Compound  Symmetry  Functional  Screening parameter μ [Å⁻¹]
Sc4Ti3O12 (scandium titanium oxide)  P-1, #2  a fit to the RPA's screening (on r²SCAN's bands)  1.45
stillwellite-type BLaO5Si  P3121, #152  a fit to the RPA's screening (on r²SCAN's bands)  1.45
GeIn7IrO8  F-43m, #216  a fit to the RPA's screening (on r²SCAN's bands)  1.31
CuMg2GaSe4 (copper magnesium gallium selenide)  I-42m, #121  a fit to the RPA's screening (on r²SCAN's bands)  1.17
Cu4HfTe4 (copper hafnium telluride)  I-42m, #121  a fit to the RPA's screening (on r²SCAN's bands)  1.25
MgAl2SiN4  Pmn21  a fit to the RPA's screening (on r²SCAN's bands)  1.39
Ca3Al2O6 (calcium aluminum oxide)  I4/mmm, #139  a fit to the RPA's screening (on r²SCAN's bands)  1.46
GeHf2O8Zr  I-42m, #121  a fit to the RPA's screening (on r²SCAN's bands)  1.50
K2PbIn2O6 (potassium lead indium oxide)  C2/m, #12  a fit to the RPA's screening (on r²SCAN's bands)  1.33
calcite-type BGaO3  R-3c, #167  a fit to the RPA's screening (on r²SCAN's bands)  1.54
gamma-N4Sn3  -  a fit to the RPA's screening (on r²SCAN's bands)  1.39
Al2WO6 (aluminum tungsten oxide)  P42/mnm, #136  a fit to the RPA's screening (on r²SCAN's bands)  1.44
pyrochlore Lu2Ge2O7  Fd-3m  a fit to the RPA's screening (on r²SCAN's bands)  1.50
Cu2MgSiTe4  I-42m, #121  a fit to the RPA's screening (on r²SCAN's bands)  1.17
AlB6BiO18Sr6  R-3, #148  a fit to the RPA's screening (on r²SCAN's bands)  1.42
fergusonite LaNbO4  C2/c, #15  a fit to the RPA's screening (on r²SCAN's bands)  1.42
zircon-type O4PrV  -  a fit to the RPA's screening (on r²SCAN's bands)  1.33
Ag2Al2SeS3  C2  a fit to the RPA's screening (on r²SCAN's bands)  1.25
h-InO3Y  -  a fit to the RPA's screening (on r²SCAN's bands)  1.39
LiO6TaTe  P-31c, #163  a fit to the RPA's screening (on r²SCAN's bands)  1.42
CaLa2Te4 (calcium lanthanum telluride)  I-42d, #122  a fit to the RPA's screening (on r²SCAN's bands)  1.23
Rb2Sn3O7 (rubidium tin oxide)  Pnma, #62  a fit to the RPA's screening (on r²SCAN's bands)  1.37
Pb15TiO17 (lead titanium oxide)  Pmm2, #25  a fit to the RPA's screening (on r²SCAN's bands)  1.22
PbCu2SiS4  P3221  a fit to the RPA's screening (on r²SCAN's bands)  1.28
BaOSZn  Cmcm, #63  a fit to the RPA's screening (on r²SCAN's bands)  1.32
CuMg2GaS4  Pmn21  a fit to the RPA's screening (on r²SCAN's bands)  1.24
CsPbLaF6 (cesium lead lanthanum fluoride)  P3, #143  a fit to the RPA's screening (on r²SCAN's bands)  1.36
Ga5La3O14Si  P3, #143  a fit to the RPA's screening (on r²SCAN's bands)  1.42
ScAl3N4  Amm2  a fit to the RPA's screening (on r²SCAN's bands)  1.38
As2Ba2Ge  P21/c, #14  a fit to the RPA's screening (on r²SCAN's bands)  1.16
B6GaO18Sr6Y  R-3, #148  a fit to the RPA's screening (on r²SCAN's bands)  1.44
B2Cu2SSe3  C2, #5  a fit to the RPA's screening (on r²SCAN's bands)  1.34